Compound, Space group, Method, Calculated density [g/cm^3], ΔE vs. competing phases [meV atom⁻¹], Cohesive energy (E_coh) [eV/atom], Fermi-level density of states [per eV per atom]
cobalt indium nitride Co3InN, "Pm-3m, #221", r²SCAN+rVV10, 9.18, 23, 4.52, 0.31